{"compound": "cubic BaCaAuAs", "space_group": "F-43m", "method": "DFT-PBEsol", "remark": "doubtful", "static relative permittivity": 44.7}
{"compound": "triclinic Ba3As2P4N8O6", "space_group": "P-1", "method": "DFT-PBEsol", "static relative permittivity": 12.7}
{"compound": "rhombohedral BaCa8P6", "space_group": "R-3", "method": "DFT-r2SCAN", "static relative permittivity": 15.1}
{"compound": "rocksaline MgMoN2", "system": "(10-10) plane strained biaxially by +1.5%", "method": "DFT-PBEsol", "static relative permittivity": 16.1}
{"compound": "CsHS", "space_group": "P21/m", "system": "-0.5% biaxial strain in the (010) plane", "method": "DFT-r2SCAN", "static relative permittivity": 6.4}
{"compound": "rhombohedral rubidium iodate", "space_group": "R3m", "method": "r²SCAN+D4", "static relative permittivity": 7.4}
{"compound": "cubic ordered Sr0.75Ca0.25O", "space_group": "P-43m", "method": "DFT-PBEsol", "static relative permittivity": 7.2}
{"compound": "rhombohedral Cs2K2BeBi2", "space_group": "R-3m", "method": "DFT-PBEsol", "remark": "doubtful", "static relative permittivity": 9.0}
{"compound": "monoclinic gallium oxide", "system": "(001) plane strained biaxially by +2%", "method": "DFT-r2SCAN", "static relative permittivity": 11.4, "measured": "unstrained Ga2O3 (β, monoclinic, C2/m): static permittivity = 10"}
{"compound": "monoclinic ordered LiZnAs0.5P0.5", "space_group": "Cm", "system": "+2.4% [100] uniaxial strain", "method": "DFT-PBEsol", "remark": "doubtful", "static relative permittivity": 22.5}
{"compound": "rhombohedral CsGaS2", "space_group": "R-3m", "method": "DFT-r2SCAN", "static relative permittivity": 18.3}
{"compound": "rutile tin dioxide", "space_group": "P42/mnm", "method": "DFT-r2SCAN", "static relative permittivity": 11.1, "measured": "static permittivity = 9 (ceramic)"}
{"compound": "cubic dimagnesium carbide", "space_group": "Fm-3m", "system": "under biaxial strain of +3% in the (001) plane, other dimensions fixed", "method": "DFT-r2SCAN", "static relative permittivity": 17.4}
{"compound": "rhombohedral HgHfF6", "space_group": "R-3", "method": "DFT-PBEsol", "static relative permittivity": 7.6}
{"compound": "CdZn4S5", "space_group": "R3m", "method": "DFT-r2SCAN", "static relative permittivity": 8.7}
{"compound": "monoclinic YCuTeS", "space_group": "Cm", "method": "DFT-PBEsol", "remark": "doubtful", "static relative permittivity": 18.6}